Computed values

unsupported 8-cation-layer (011) slab cleaved from ferroelectric o-HfO₂ (Pca21), polar axis ∥ c, 1 (3 O → 2 N)/37 Å² per face by LDA on r²SCAN+rVV10 geometries (remark: not checked against measurements) => vacuum level at the polarization's positive face minus that at its negative face -0.61 eV
a free-standing (0001) film of 10 cation layers cut from wurtzite (P63mc) GaN, 2×2 cell, with 3 × (OH⁻ added on the positive face and H⁺ added on the negative face) per 35 Å² cell by r²SCAN+rVV10 (remark: not checked against measurements; sensitive to the arrangement of H) => vacuum level at the polarization's positive face minus that at its negative face 1.24 eV
a free-standing (111) film of 5 cation layers cut from polar orthorhombic (Pca21) Hf0.5Zr0.5O2, polar axis c, Hf and Zr in alternate planes, with 1 × (O²⁻ added on the positive face and O²⁻ taken off on the negative face) per 45 Å² cell by r²SCAN on r²SCAN+rVV10 geometries (remark: not checked against measurements) => vacuum level at the polarization's positive face minus that at its negative face 0.28 eV